Calculated properties

α-cristobalite SiO2(101) with 4.9 single silanols per nm², Cl atom (in Cl2H2MoO2; bonded to Mo) of the adsorbed product of the step O-MoCl3(OH)* + H2O → O-MoCl2(OH)2* + HCl (earlier: MoCl5 binds at O-H and loses Cl as HCl, then H2O replaces the grafted group's Cl with OH, releasing HCl), coverage 0.61 per nm² / PBEsol ΔSCF on r²SCAN+rVV10 geometries (remark: its lab check passed, but had no case like this; the product may have lower forms) / Cl 2p3/2 binding energy (referenced to the vacuum level of the adsorbate-free surface, calibrated to one measured line): 205.18 eV